Calculated properties

At the r²SCAN+rVV10 with HSE06 band edges level, Cmc2_1 Cs2S3 (110) deposited on F-43m GaAs (111)A, lattice match 3 shows a valence band offset ΔE_v (positive if lower in GaAs) of -0.876 eV and a conduction band offset ΔE_c (positive if lower in GaAs) of 0.235 eV.